DFT results

Task: estimate the rev-vdW-DF2 result for N(CH₃)₂ ligand loss from Al(N(CH₃)₂)I2* to give AlI₂* and N(CH₃)₂* on aluminum-terminated γ-TiAl(110) (remark: this method puts whole depositions too far uphill).
Answer: energy of reaction with all species adsorbed separately 0.25 eV

Task: estimate the RPBE//r2SCAN+rVV10 result for the reaction Br* + H* → HBr(g) (recombinative desorption) at the two atoms of one dimer (Si-Br and Si-H) on Si(001) 2×1 surface without co-adsorbates (lateral cell area of 2.36 nm²) (remark: not checked against measurements).
Answer: ΔE to the non-interacting products (reaction energy) 2.36 eV

Q: What does r2SCAN+rVV10//rev-vdW-DF2 give for the reaction Rh(EtCp)(cod)* + O* → Rh(cyclo[C(CHCH3)CHCHCHCH])(cod)* + OH* on Rh(111) (cod: 1,5-cyclooctadiene) (remark: this method puts whole depositions too far uphill; the slab's lower magnetic state isn't used)?
A: The energy of reaction with all species adsorbed separately is -1.81 eV.

Task: estimate the r2SCAN+rVV10//rev-vdW-DF2 result for the step N₂H₄* + F* → NH₂NH* + HF* on Mo(110) with a preadsorbed F coverage of 10.7 nm⁻² (lateral cell area: 1.12 nm²) (remark: not checked against measurements; the layer rearranges into a higher form than its reference, and a lower one may exist; an adsorbed state may be short-lived; the layer has a lower arrangement that the search missed).
Answer: energy of reaction with all species adsorbed separately 0.42 eV

Q: What does r2SCAN+rVV10//rev-vdW-DF2 give for SiH₃OC(CH₃)(CHC(CH₃)(O))* → SiH₂OC(CH₃)(CHC(CH₃)(O))* + H* on Ir(111) (remark: not checked against measurements; a lower, chelated state may have been missed; a pose with a barely broken bond is lower)?
A: The energy of reaction with all species adsorbed separately is -1.95 eV.

Task: estimate the r2SCAN+rVV10 result for the reaction Hf-O + NH3 → Hf-NH2 + H-O of one molecule with one Hf-O bond in HfO₂ in the amorphous state (arithmetic mean across 3 typical bonds) (remark: this method missed its lab check on reaction energies; a learned potential made the glass; the search is unsure in glasses with a metal; at some sites the attacked bond doesn't fully break).
Answer: reaction energy ΔE referenced to the isolated molecule and the bare glass, negative if favorable 1.55 eV

Task: estimate the optB88-vdW//r2SCAN+rVV10 result for the reaction Mo(CO)6 → MoC6O6(NH2)* (in which the surface's Si-N bond parts, with what it took from the surface in brackets) at a full inhibitor layer of acetylacetone (enol) (bound by Hacac + NH2* → C5H7O2* + NH3; 3.4 per nm²), less one molecule per cell, on amorphous Si₃N₄ film surface with NH₂ and NH site densities of 4.3 and 4.3 nm⁻², respectively (slab cell with a surface area of 1.16 nm²) (remark: not checked against measurements; its edge-sharing tetrahedra may be unusually reactive; one patch of a glass that a learned potential made; the slab has a lower form).
Answer: E(adsorbed products) − E(separated reactants) 0.00 eV

Task: estimate the HSE06-D3(BJ)//r2SCAN+rVV10 with a ωB97M-V cluster correction result for the etch step (*Ge)(*GeH)(*Si)Si(OH) + HF(g) + H2O(g) → (*Ge)(*GeH)SiF(OH) + *SiH + H2O(g) (HF breaking the Si-Si back bond, with H2O as the proton's relay) on Si0.5Ge0.5(100), with OH on each dimer's Si and H on its Ge, on alternate sides of the row (at the Si that starts bonded to O at 1.66, Si at 2.36, Ge at 2.40 and Ge at 2.47 Å, whose 2.36 Å bond breaks, 1.22 nm² cell) (remark: not checked against measurements; one random arrangement of the alloy; other bonds change too).
Answer: E(separated products) − E(separated reactants) -1.08 eV, reaction energy from separated reactants to adsorbed products -1.55 eV and E_des of the gaseous product 0.47 eV

Q: What does r2SCAN+rVV10//rev-vdW-DF2 give for the reaction CH3C(CH2)(CH3)N* → CH3C(CH3)N* + CH2* on Al-terminated Al3Ta(110) (remark: not checked against measurements)?
A: The energy of reaction with all species adsorbed separately is 0.09 eV.

Q: What does r2SCAN+rVV10//rev-vdW-DF2 give for the reaction CNH2* → CNH* + H* on Ru(0001) (remark: not checked against measurements)?
A: The energy of reaction with all species adsorbed separately is 0.16 eV.

Q: What does r2SCAN+rVV10//rev-vdW-DF2 give for the surface step WHOCl₃* + H* → WOCl₃* + H₂* on the (110) face of tungsten (remark: this method puts whole depositions too far uphill)?
A: The energy of reaction with all species adsorbed separately is 0.46 eV.

Task: estimate the rev-vdW-DF2 on r2SCAN+rVV10 geometries result for the reaction Al-O + NH3 → Al-NH2 + H-O of one molecule with one Al-O bond in Zr₂Al₂O₇ in the amorphous state (local environment of one typical 1.78 Å bond: 5 O around the attacked Al, 2 Al and 1 Zr around the leaving O, whose remaining bonds make 95° and 136° with that bond) (remark: the same calculation in r2SCAN+rVV10 missed its lab check on reaction energies; a learned potential made the glass; other bonds change too; the search is unsure in glasses with a metal; the attacked bond doesn't fully break; includes a lasting rearrangement of the glass).
Answer: reaction energy ΔE referenced to the isolated molecule and the bare glass, negative if favorable 1.91 eV

Q: What does optB88-vdW//r2SCAN+rVV10 give for the reaction Ru(PhEt)(Et-chd·H)* + H2 → Ru(Et-chd·H)(H2)* + PhEt on Cu2O(100) with 5.6 bridging OH per nm² (a model of copper's native oxide), carrying the product of O-H* + Ru(PhEt)(Et-chd) → O-Ru(PhEt)(Et-chd·H)* (slab cell with a surface area of 1.43 nm²) (remark: not checked against measurements)?
A: The ΔE, separated reactants → separated products is 0.81 eV.

Task: estimate the optB88-vdW//rev-vdW-DF2 result for the Al(CH₃)Cl₂* fragmentation step giving AlCl₂* + CH₃* on an Al₃Sc(111) slab with an Al/Sc mixed termination (remark: this method puts whole depositions too far uphill).
Answer: energy of reaction with all species adsorbed separately 0.25 eV

Task: estimate the optB88-vdW//rev-vdW-DF2 result for the reaction CH2C(CH2)NH* → CH2C(CH2)N* + H* on Al-terminated θ-CuAl2(001) (remark: not checked against measurements; the surface itself rearranges).
Answer: energy of reaction with all species adsorbed separately -0.17 eV

Task: estimate the optB88-vdW//r2SCAN+rVV10 result for the reaction O-H* + SiPh(OMe)3 → O-SiPh(OMe)2* + MeOH (SiPh(OMe)3 = trimethoxy(phenyl)silane) on a-SiO₂ with a surface OH coverage of 4.1 per nm² (slab cell with a surface area of 1.45 nm²) (remark: not checked against measurements; one patch of a glass that a learned potential made; the slab has a lower form).
Answer: E(adsorbed products) − E(separated reactants) -1.71 eV, ΔE, separated reactants → separated products -1.18 eV and ΔE_des (gaseous product) 0.54 eV